Simulation summary

When a neutral missing Ga atom (VGa) (next to 1 P and 3 Sb) in In2Ga2PSb3 (space group P3m1) (32-atom cell, from the pure elements) is calculated with DFT (PBEsol) (remark: doubtful), the formation energy is 2.21 eV.
When Cd substituting for Au (CdAu) (site 1 of 2) in La2Au3Ag (space group Fmmm) (1 in 18) is calculated with SG4, the density of states within about 0.4 eV of the Fermi level is 0.736 states/eV per atom.